At the scalar-relativistic PBE0 level, an isolated system of one neutral cobalt atom and one neutral cesium atom (pair energy minus the sum of the isolated-atom energies, lowest state found) (remark: not checked against measurements) shows an E$_{int}$ at R = 2.2 Å of 0.327 eV and an E$_{int}$ at R = 2.4 Å of -0.311 eV.
At the scalar-relativistic Hartree-Fock level, an isolated pair of neutral Sb and Xe atoms (lowest electronic state found, relative to the separate atoms) (remark: not checked against measurements) shows an E$_{int}$ at R = 2.4 Å of 4.124 eV, an E$_{int}$ at R = 2.6 Å of 2.976 eV, an E$_{int}$ at R = 2.8 Å of 2.007 eV, an E$_{int}$ at R = 3 Å of 1.243 eV, an E$_{int}$ at R = 3.25 Å of 0.679 eV and an E$_{int}$ at R = 3.5 Å of 0.367 eV.
According to scalar-relativistic Hartree-Fock, an isolated system of one neutral silver atom and one neutral antimony atom (pair energy minus the sum of the isolated-atom energies, lowest state found) (remark: not checked against measurements) has an E$_{int}$ at R = 2.4 Å of 0.067 eV.
According to scalar-relativistic r2SCAN, an isolated system of one neutral bromine atom and one neutral hafnium atom (pair energy minus the sum of the isolated-atom energies, lowest state found) (remark: not checked against measurements) has an E$_{int}$ at R = 0.8 Å of 513.3 eV, an E$_{int}$ at R = 0.9 Å of 317.9 eV and an E$_{int}$ at R = 1 Å of 201.6 eV.
According to scalar-relativistic PBE0, an isolated system of one neutral chromium atom and one neutral zirconium atom (pair energy minus the sum of the isolated-atom energies, lowest state found) (remark: not checked against measurements) has an E$_{int}$ at R = 2 Å of -0.749 eV.
According to scalar-relativistic r2SCAN, an isolated system of one neutral helium atom and one neutral argon atom (pair energy minus the sum of the isolated-atom energies, lowest state found) (remark: this method missed its lab check on noble gases' repulsion below 80 eV) has an E$_{int}$ at R = 1.2 Å of 10.76 eV, an E$_{int}$ at R = 1.3 Å of 7.798 eV, an E$_{int}$ at R = 1.4 Å of 5.586 eV, an E$_{int}$ at R = 1.5 Å of 3.963 eV, an E$_{int}$ at R = 1.6 Å of 2.788 eV and an E$_{int}$ at R = 1.8 Å of 1.353 eV.
According to scalar-relativistic MP2, an isolated pair of neutral Be and Sr atoms (lowest electronic state found, relative to the separate atoms) (remark: not checked against measurements; less sure, as one determinant describes the pair poorly) has an E$_{int}$ at R = 2 Å of 3.388 eV, an E$_{int}$ at R = 2.6 Å of 1.033 eV, an E$_{int}$ at R = 2.8 Å of 0.678 eV and an E$_{int}$ at R = 3 Å of 0.465 eV.
According to scalar-relativistic MP2, an isolated system of one neutral yttrium atom and one neutral technetium atom (pair energy minus the sum of the isolated-atom energies, lowest state found) (remark: not checked against measurements) has an E$_{int}$ at R = 0.4 Å of 4887.6 eV, an E$_{int}$ at R = 0.45 Å of 3442.9 eV, an E$_{int}$ at R = 0.5 Å of 2463.7 eV, an E$_{int}$ at R = 0.7 Å of 820.6 eV, an E$_{int}$ at R = 0.8 Å of 502.9 eV and an E$_{int}$ at R = 0.9 Å of 304.9 eV.